Computed values

the gas-phase dissociative ionization e⁻ + Mg(OH)(acac) → Mg(acac)⁺ + OH + 2 e⁻, acac: acetylacetonato; CCSD(T)//ωB97X-D3(BJ) (remark: not checked against measurements); thermodynamic threshold energy at 0 K 10.89 eV
In-Ga-O in the amorphous phase (In:Ga at. ratio 1:5), Ga atom (bonded to 5 O; 2.41 Å from the defect) at an O vacancy with two H 4.0 and 5.8 Å away (charge +2; as one H on metal and a hydroxyl; the missing O was bonded to 3 Ga; the metals nearest to the vacant site are Ga at 2.1 Å, Ga at 2.2 Å, Ga at 2.6 Å, Ga at 2.8 Å and Ga at 3.0 Å); r²SCAN (remark: such values missed their lab check; a learned potential made the glass; includes a lasting rearrangement of the glass); ⁷¹Ga C_Q -16.1 MHz; asymmetry parameter η of the electric field gradient tensor 0.66
In-Zn-O in the amorphous phase (In:Zn at. ratio 2:1), O atom (neighbours Zn at 1.92 Å (which has 4 O), In at 2.04 Å (5 O), In at 2.13 Å (6 O); 3.05 Å from the defect) at an O vacancy holding one H (charge -1; as H on metal; the missing O was bonded to 3 In and 1 Zn; nearest metals In at 1.8 Å, In at 2.3 Å, Zn at 2.7 Å, In at 3.7 Å and In at 3.8 Å); r²SCAN (remark: such values missed their lab check; a learned potential made the glass; it may ionize in a larger cell; metals trap two of the electrons, and in HSE06 such forms are almost never as stable as charge +1); ¹⁷O quadrupole coupling C_Q (eQV_zz/h) 3.53 MHz; asymmetry parameter η of the electric field gradient tensor 0.61
a-SiO2 on a-InGaZnO4 (model 2), O atom (bonded to 2 Si at 1.61 to 1.65 Å with an angle of 142°; 2.7 Å from the defect's centre; 1.0 Å into the amorphous SiO2 from the interface) at an O vacancy with added N (charge 0; spin moment 1 μB; 1.8 Å into the amorphous SiO2 from the interface) in a stack; PBEsol ΔSCF on HSE06 geometries (remark: atoms' shifts narrowly missed their lab check; one small model of the interface); O 1s ΔBE, initial-state part (with defect minus without, same atom) 0.08 eV; core-hole screening contribution to the O 1s shift with respect to the same atom in the absence of the defect -0.10 eV
Ge atom inserted into amorphous La2O3, q = +4, midgap Fermi level, mean over the most stable site in each supercell; r²SCAN (remark: not checked against measurements; a learned potential made the glass; the glass settled further in some cells); solution energy with bulk germanium as the reference state -0.09 eV; insertion energy relative to an isolated Ge atom -3.96 eV
β-phase Si3N4 (0001) surface with areal densities of 6.0 NH2/nm² and 6.0 NH/nm², band of the twist of NH2 bonded to Hf and Si (mixed with the rock of NH2 bonded to Hf and Si; the lower in wavenumber of 2 such; one mode per cell) at the reacting site after the step N-H* + N-HfCl3* → (N)2HfCl2* + HCl (earlier: HfCl4 binds at N-H and loses Cl as HCl), cell area 1.5 nm²; PBEsol (remark: such values missed their lab check in r2SCAN+rVV10; another conformer than in r2SCAN+rVV10; the product may have lower forms); harmonic vibrational frequency 850 1/cm
an O vacancy in amorphous In-Al-Zn oxide (In:Al:Zn = 3:1:2), mean over sites, Fermi level at the conduction band minimum, against ½O2; HSE06 (relaxed in HSE06) (remark: a learned potential made the glass; not checked against measurements); energy of formation for charge state +2 3.05 eV
zinc-blende Si0.5Ge0.5, Co at the Si position, an ordered alloy, charge -1, spin 1, about Cs symmetry, nucleus: Ge with 1 Co at 2.36 Å and 3 Si at 2.39 to 2.40 Å, 2.36 Å from the atom with the most spin; r2SCAN on HSE06 geometries; site spin magnetisation (Voronoi-cell integration) 0.069 electrons
perovskite (BaTiO3)_8 containing 1 substitutional C at Ti positions, space group R3m, zero stress; HSE06 on r2SCAN+rVV10 geometries (remark: not checked against measurements; functionals give different forms of the perovskite cell); computed band gap 3.95 eV
Al(CH3)3* on Mo(110) at an acac precoverage of 2.3 nm⁻², 1.75 nm² cell, acac: acetylacetonate; rev-vdW-DF2 (remark: this method missed its lab check on clean surfaces; an adsorbed state may be short-lived; the layer has a lower arrangement that the search missed; the clean surface's cell may differ in width); change in adsorption energy relative to the clean surface (positive = weaker binding) 0.75 eV
amorphous Ga2O3, O atom (bonded to 3 Ga; 2.88 Å from the defect) at an O vacancy (charge 0; the missing O was bonded to 3 Ga; nearest metals Ga at 1.7 Å, Ga at 1.7 Å, Ga at 2.1 Å, Ga at 3.1 Å and Ga at 3.2 Å); r²SCAN (remark: such values missed their lab check; a learned potential made the glass; the sign means little, as η is near 1); ¹⁷O quadrupole coupling C_Q (eQV_zz/h) 3.77 MHz; asymmetry parameter η of the electric field gradient tensor 0.95
monoclinic hafnium oxide (space group P21/c), Ti at the Hf position complexed with Lu at the Hf position, charge +2, spin 3/2, about C1 symmetry, nucleus: O with 1 Ti at 1.83 Å, 1 Lu at 2.27 Å and 1 Hf at 2.32 Å, 2.55 Å from the atom with the most spin; HSE06 (remark: the sign means little, as η is near 1); ¹⁷O quadrupole coupling constant 1.92 MHz; ηQ 0.92